Calculated properties

When Hf2Fe3Si (P63/mmc) is calculated with r²SCAN with spin–orbit coupling, the orbital moment of Hf for c-axis magnetisation is -0.039 μ_B, the orbital moment of Si for c-axis magnetisation is -0.001 μ_B, the Hf orbital magnetic moment (spin quantization axis along a) is -0.047 μ_B and the Si orbital magnetic moment (spin quantization axis along a) is -0.004 μ_B. When Zr2Co3Ga (P6_3/mmc, no. 194) is calculated with r²SCAN with spin–orbit coupling, the orbital moment of Zr for c-axis magnetisation is -0.006 μ_B. When Ti2FePt (P4/mmm, no. 123) is calculated with r²SCAN with spin–orbit coupling, the orbital moment of Fe for c-axis magnetisation is 0.031 μ_B and the Fe orbital magnetic moment (spin quantization axis along a) is 0.036 μ_B. We ran r²SCAN with spin–orbit coupling on Mg7Ti (Fm-3m, no. 225) and found that its orbital moment of Ti for c-axis magnetisation is -0.023 μ_B and its Ti orbital magnetic moment (spin quantization axis along a) is -0.023 μ_B. When Cr2Ni9Rh (P4/mmm, no. 123) is calculated with r²SCAN with spin–orbit coupling, the orbital moment of Cr for c-axis magnetisation is 0.005 μ_B, the orbital moment of Rh for c-axis magnetisation is 0.077 μ_B, the Cr orbital magnetic moment (spin quantization axis along a) is 0.008 μ_B and the Rh orbital magnetic moment (spin quantization axis along a) is 0.091 μ_B. We ran r²SCAN with spin–orbit coupling on MnNi2Cu (I4/mmm, no. 139) and found that its orbital moment of Mn for c-axis magnetisation is 0.012 μ_B, its Mn orbital magnetic moment (spin quantization axis along a) is 0.017 μ_B and its Ni orbital magnetic moment (spin quantization axis along a) is 0.028 μ_B. When RbMnAs (P4/nmm) is calculated with r²SCAN with spin–orbit coupling, the orbital moment of Mn for c-axis magnetisation is 0.017 μ_B and the Mn orbital magnetic moment (spin quantization axis along a) is 0.012 μ_B. We ran r²SCAN with spin–orbit coupling on Hf2CrNi9 (P4/mmm, no. 123) and found that its orbital moment of Cr for c-axis magnetisation is 0.010 μ_B and its Cr orbital magnetic moment (spin quantization axis along a) is 0.024 μ_B. We ran r²SCAN with spin–orbit coupling on Ba2YOsO6 (Fm-3m) and found that its orbital moment of Os for c-axis magnetisation is -0.080 μ_B, its orbital moment of O for c-axis magnetisation is 0.008 μ_B, its Os orbital moment for magnetization along [110] is -0.080 μ_B and its O orbital moment for magnetization along [110] is 0.008 μ_B. We ran r²SCAN with spin–orbit coupling on CrFeRuAl (Imm2, no. 44) and found that its m_orb(Cr) for M ∥ b is -0.014 μ_B, its m_orb(Ru) for M ∥ b is 0.004 μ_B, its m_orb(Al) for M ∥ b is -0.002 μ_B, its orbital moment of Cr for c-axis magnetisation is -0.011 μ_B and its orbital moment of Fe for c-axis magnetisation is 0.060 μ_B. We ran r²SCAN with spin–orbit coupling on CaMn2AsN (Cmcm, no. 63) and found that its Mn orbital magnetic moment (spin quantization axis along a) is 0.008 μ_B and its m_orb(Mn) for M ∥ b is 0.013 μ_B. When Rb3Mo2Br9 (P63/mmc) is calculated with r²SCAN with spin–orbit coupling, the orbital moment of Mo for c-axis magnetisation is -0.011 μ_B and the Mo orbital magnetic moment (spin quantization axis along a) is -0.012 μ_B. We ran r²SCAN with spin–orbit coupling on ZrV2Mn3 (P4/mmm) and found that its orbital moment of Zr for c-axis magnetisation is -0.029 μ_B and its Zr orbital magnetic moment (spin quantization axis along a) is -0.019 μ_B. We ran r²SCAN with spin–orbit coupling on LaMn4Si2 (Cmmm, no. 65) and found that its orbital moment of La for c-axis magnetisation is -0.010 μ_B and its La orbital magnetic moment (spin quantization axis along a) is -0.010 μ_B. When Pt2MnAl (I4/mmm, no. 139) is calculated with r²SCAN with spin–orbit coupling, the orbital moment of Mn for c-axis magnetisation is 0.015 μ_B and the Mn orbital magnetic moment (spin quantization axis along a) is 0.029 μ_B. When GdBiF6 (Amm2, no. 38) is calculated with r²SCAN with spin–orbit coupling, the m_orb(Gd) for M ∥ b is 0.013 μ_B and the orbital moment of Gd for c-axis magnetisation is 0.014 μ_B.